DFT results

crystal	symmetry	case	theory	remark	defect formation energy [eV]
NiCu₆Zn	P4/mmm, tetragonal	neutral H interstitial defect, 32-atom cell, chemical potentials of the pure elements	BEEF-vdW	doubtful: it includes the strain energy of another functional's geometry	0.7
YNiAl4	P21/m	neutral Y vacancy, 24-atom cell, from the pure elements	PET-OMat-S (machine-learned potential)	-	3.3
Ga₄AlP₄As	I4̄m2, tetragonal	neutral Ga self-interstitial, 50-atom cell, chemical potentials of the pure elements	hybrid DFT (HSE06)	doubtful: it includes the strain energy of another functional's geometry	4.1
MoRu₇Co₂	Cm, monoclinic	neutral Co vacancy (site 1 of 2), 30-atom cell, chemical potentials of the pure elements	DFT (r2SCAN)	-	2.1
MnRu₂As	P4/mmm, tetragonal	neutral Mn vacancy, 32-atom cell, chemical potentials of the pure elements	DFT (r2SCAN)	-	1.4
Hf₄MoPd₃	P4/mmm, tetragonal	neutral Hf vacancy (8-fold site), 32-atom cell, chemical potentials of the pure elements	PET-MAD-S 1.6 (machine-learned potential)	-	1.3
In₃Ga₃As₄Sb₂	Pmm2, orthorhombic	neutral Sb antisite on the Ga site (site 3 of 3), 24-atom cell, chemical potentials of the pure elements	PET-MAD-S 1.6 (machine-learned potential)	doubtful	2.0
Pd₈InSn₂	Immm, orthorhombic	neutral Pd vacancy (next to 1 In, 7 Pd and 3 Sn), 33-atom cell, chemical potentials of the pure elements	DFT-PBEsol	-	1.2
HfNbCN	P3m1, trigonal	neutral Nb vacancy (next to 3 C and 3 N), 32-atom cell, chemical potentials of the pure elements	MACE-MPA-0 (machine-learned potential)	-	3.3
Zn6S3Se2Te	Cm	neutral S vacancy (site 1 of 3), 36-atom cell, from the pure elements	SevenNet-0 (machine-learned potential)	-	3.3
Pt₂S₃Se	P3m1, trigonal	neutral Cu interstitial defect, 36-atom cell, chemical potentials of the pure elements	rVV10	-	1.2
In4Ga4SeTe7	Pm	neutral Ga vacancy (site 1 of 4), 32-atom cell, from the pure elements	rVV10	-	1.6
Al3P2As	P-4m2	neutral Al vacancy (site 2 of 4), 48-atom cell, from the pure elements	DFT (LDA)	doubtful: it includes the strain energy of another functional's geometry	4.3
YIrAsO	P4/nmm, tetragonal	neutral Ir vacancy, 32-atom cell, chemical potentials of the pure elements	DFT (r2SCAN)	-	0.2
RbTi₅Se₈	C2/m, monoclinic	neutral Se vacancy (site 1 of 4), 28-atom cell, chemical potentials of the pure elements	DFT (r2SCAN)	-	3.7
MnGeO₃ (manganese metagermanate)	Cmcm, orthorhombic	neutral Mn vacancy, 30-atom cell, chemical potentials of the pure elements	r2SCAN-L	not the ground state; doubtful: it includes the strain energy of another functional's geometry	2.2
Sr2RuRhO6	R-3	neutral O vacancy, 30-atom cell, from the pure elements	hybrid DFT (HSE06)	doubtful: it includes the strain energy of another functional's geometry	2.9
Mo₅RuIrAl	Pmm2, orthorhombic	neutral Ru antisite on the Ir site, 32-atom cell, chemical potentials of the pure elements	hybrid DFT (HSE06)	doubtful: it includes the strain energy of another functional's geometry	0.7
CaAsP2	P-1	neutral Ca vacancy, 32-atom cell, from the pure elements	hybrid DFT (HSE06)	doubtful: it includes the strain energy of another functional's geometry	4.2
CaIrSn	P31m	neutral Ir vacancy (next to 6 Ca and 3 Sn), 27-atom cell, from the pure elements	AM05	doubtful: it includes the strain energy of another functional's geometry	0.2
AuSn₄Sb₃	Pmn2₁, orthorhombic	neutral Sn vacancy (site 2 of 3), 32-atom cell, chemical potentials of the pure elements	hybrid DFT (HSE06)	doubtful: it includes the strain energy of another functional's geometry	1.3
CdZn5S5Te	P3m1	neutral S vacancy (site 5 of 5), 36-atom cell, from the pure elements	PET-OMat-S (machine-learned potential)	-	3.6
HfTa5C6	C2/m	neutral C vacancy (site 1 of 2), 36-atom cell, from the pure elements	DFT (r2SCAN)	doubtful	0.9
AuAg₁₂Sn₃	Amm2, orthorhombic	neutral Sn antisite on the Ag site (site 1 of 7), 32-atom cell, chemical potentials of the pure elements	DFT-PBEsol	-	0.2
Ti₂Ir₉Ni	P4/mmm, tetragonal	neutral N interstitial defect, 48-atom cell, chemical potentials of the pure elements	DFT (r2SCAN)	-	1.4
HfPdCu	P4/nmm, tetragonal	neutral H interstitial defect, 24-atom cell, chemical potentials of the pure elements	BEEF-vdW	doubtful: it includes the strain energy of another functional's geometry	0.7
YHfNi₂Al₄	Amm2, orthorhombic	neutral Y vacancy, 32-atom cell, chemical potentials of the pure elements	SevenNet-0 (machine-learned potential)	-	2.4
Ga₇As₅Sb₂	P1, triclinic	neutral Ga antisite on the Sb site (site 1 of 2), 28-atom cell, chemical potentials of the pure elements	hybrid DFT (HSE06)	doubtful: it includes the strain energy of another functional's geometry	1.8
Rh₆CuAl₅	C2/m, monoclinic	neutral Cu antisite on the Rh site (next to 6 Al and 2 Cu), 36-atom cell, chemical potentials of the pure elements	MS1	doubtful: it includes the strain energy of another functional's geometry	1.4
BaCu2O4	I41/a	neutral O vacancy, 28-atom cell, from the pure elements	DFT (r2SCAN)	-	1.8
HgIn2S4	I41/amd	neutral In vacancy, 28-atom cell, from the pure elements	DFT (r2SCAN)	-	6.0
In2Ga2PSb3	Cm	neutral P-on-Sb antisite (site 6 of 6), 48-atom cell, from the pure elements	MS1	doubtful: it includes the strain energy of another functional's geometry	0.0